Simulation summary

OFR2 gives Ti<sub>2</sub>Si in P6<sub>3</sub>/mmc, no. 194 a volume of 14.8 Å³/atom.
TM predicts that TlO<sub>3</sub>Cl in R3m, no. 160 has a calculated smallest direct gap of 4.344 eV.